First-principles data

PET-OMAD-S (machine-learned potential) gives W$_{2}$MoO$_{9}$ (#65) (+1.5% isotropic strain within the (001) plane) an elastic strain energy of 9.024 meV/atom and a mean in-plane stress (negative in compression) of 6.267 GPa. MS2 predicts that MoWN2 (P-6) (on the lattice of ZrWN2) has a density of states N(E) averaged over approximately E$_{F}$ ± 0.4 eV of 0.872 states/eV per atom. PBE+D3 predicts that CaGaSiH (#156) (constrained to the CaGaGeH lattice) has a theoretical lowest direct bandgap of 1.121 eV. PBE+U predicts that V2ReOsO8 (P21/m) has a lattice constant a of 5.787 Å, a unit cell dimension b of 6.621 Å, a c lattice constant of 7.406 Å and an interaxial angle β in the conventional cell of 112.9 °. MACE-MPA-0 (machine-learned potential) predicts that Hf$_{4}$Zr$_{2}$CP$_{5}$ (#8) has a lowest optical-branch frequency at the BZ center (negative for an imaginary mode) of 44.63 cm^-1. DFT (PBEsol) gives LiGaS2 (P-3m1) (-1.5% biaxial strain in the (0001) plane) an ε(0) of 19.7. r2SCAN+rVV10 predicts that TiTaGe$_{2}$Si$_{2}$ (#22) (-1.5% uniaxial strain parallel to [100]) has a density of states N(E) averaged over approximately E$_{F}$ ± 0.2 eV of 0.262 states/eV per atom. MACE-MPA-0+D3(BJ) (machine-learned potential) predicts that NbOI2 (C2) has a volume per atom of 27.6 Å3/atom.